calcium scandium oxide Ca2Sc2O5 (Pbam); DFT-r2SCAN; depth of the hole polaron level 1.47 eV; self-trapping energy of the hole polaron 0.47 eV
barium manganese oxide Ba2MnO3 (Pnma), (210) facet; the study of adsorption in HSE06+D4 (starting from r²SCAN's structures); E_ads(H) from HSE06+D4 -0.02 eV
zirconium vanadium germanide ZrVGe (P4/nmm); DFT-r2SCAN; D_calc 7.00 g/cc; energy relative to competing phases -87 meV per atom; cohesive energy per atom 5.50 eV per atom; N(E_F) 0.43 per eV per atom
Li2In5As3Te4 (I-4m2); DFT-HSE06; calculated band gap E_g 1.23 eV
gallium aluminum nitride GaAl3N4 (Cm); DFT-r2SCAN; formation energy from the elements -1.38 eV per atom
TaV4S8 (Cm); DFT-r2SCAN; magnetic moment 0.00 μ_B/atom
AsSeF (P21/c); r²SCAN+rVV10; incompressibility 18 GPa
Ti8Sc11Sb8Te3 (I4/mmm); DFT-PBEsol; formation energy from the elements -0.85 eV per atom
MnCoAs2 (P-3m1), (10-10) surface; DFT-r2SCAN; vacuum work function 5.01 eV
Zn16Al15Ge2As15S16 (R3m); r²SCANh; magnetic moment 0.00 μ_B/atom
lithium indium vanadium oxide Li3InV2O8 (R3); DFT-r2SCAN; formation energy from the elements -2.40 eV per atom
lithium magnesium germanide Li2MgGe (F-43m); DFT-r2SCAN; formation energy from the elements -0.37 eV per atom
Sc2Rh3Pb2 (I4/mmm); DFT-r2SCAN; formation energy from the elements -0.63 eV per atom
Ba-Al compound BaAl3 (Cmcm), (131) facet; DFT-r2SCAN; surface formation energy 0.81 J m-2
Cu2NiTi3O8 (P4332); r²SCAN+U (remark: the magnetic order is undecided); magnetic moment 0.14 μ_B/atom
KNaTiO4 (C2/c); DFT-r2SCAN; self-trapping energy of the hole polaron 1.21 eV; depth of the hole polaron level 2.62 eV